First-principles data

[rSCAN] Pb5CdS4Se2 (C2/m) (remark: doubtful: it includes the strain energy of another functional's geometry): enthalpy of formation = -0.7 eV atom⁻¹
[PBE] HfGeSi2Se8 (P3m1): enthalpy of formation = -0.1 eV atom⁻¹
[PBEsol] TaMnFe (Amm2, no. 38): enthalpy of formation = -0.3 eV atom⁻¹
[WC] Cd3Se2Te (P3m1, no. 156), P3m1 order with 17% unlike pairs (remark: doubtful: it includes the strain energy of another functional's geometry): enthalpy of formation = -0.5 eV atom⁻¹
[PBE] ε-CoSi: enthalpy of formation = -0.6 eV atom⁻¹; vs measured: formation enthalpy = -100.5 kJ/mol (cubic)
[PBE+D3(BJ)] As2Te2O (R3m): enthalpy of formation = -0.1 eV atom⁻¹
[TPSS] Au3In (Fm-3m): enthalpy of formation = -0.1 eV atom⁻¹
[r2SCAN+rVV10] Ga2CS (R3m): enthalpy of formation = -0.2 eV atom⁻¹
[r²SCAN] Ga2NP (P-3m1, no. 164) (remark: doubtful: it includes the strain energy of another functional's geometry): enthalpy of formation = 0.3 eV atom⁻¹
[PBE] W2S3Se (P3m1) (remark: doubtful: it includes the strain energy of another functional's geometry): enthalpy of formation = -0.8 eV atom⁻¹
[r2SCAN+rVV10] Sc2Se2Te (R-3m, no. 166): enthalpy of formation = -1.7 eV atom⁻¹
[PBEsol] TiSi4C5 (I-4m2, no. 119): enthalpy of formation = -0.2 eV atom⁻¹
[PBEsol] Ga3AlN2Sb2 (Cmm2, no. 35): enthalpy of formation = -0.1 eV atom⁻¹
[r2SCAN+SOC] VW2Ge3Si3 (Cm, no. 8) (remark: doubtful: it includes the strain energy of another functional's geometry): enthalpy of formation = -0.1 eV atom⁻¹
[PBE] Hf4Nb2CN5 (P-3m1) (remark: doubtful: it includes the strain energy of another functional's geometry): enthalpy of formation = -1.3 eV atom⁻¹
[MACE-MPA-0 (machine-learned potential)] Co4TiZrSi4 (C2/m, no. 12): enthalpy of formation = -0.7 eV atom⁻¹
[PBEsol] Bi2PbHfO6 (Pmm2, no. 25): enthalpy of formation = -1.8 eV atom⁻¹
[PBE] Ni4NbGe3 (Pm, no. 6) (remark: doubtful: it includes the strain energy of another functional's geometry): enthalpy of formation = -0.2 eV atom⁻¹
[PET-OMat-S (machine-learned potential)] ZrSiC2 (P3m1): enthalpy of formation = -0.1 eV atom⁻¹
[PBE+U] LiCo2Al3O8 (R3m): enthalpy of formation = -2.6 eV atom⁻¹
[PBE] CsYSn2O6 (P4/mmm, no. 123): enthalpy of formation = -1.9 eV atom⁻¹
[PBE] ordered W0.5Mo0.5Si2 (Cmmm, no. 65): enthalpy of formation = -0.4 eV atom⁻¹
[TPSS] TaSbO5 (Amm2, no. 38) (remark: doubtful: it includes the strain energy of another functional's geometry): enthalpy of formation = -2.1 eV atom⁻¹
[PBEsol] MgPdZn (Imma, no. 74): enthalpy of formation = -0.5 eV atom⁻¹